Computed values

We ran r2SCAN on amorphous Zr63Hf37 oxide (remark: a learned potential made the glass) and found that its εs is 22.099.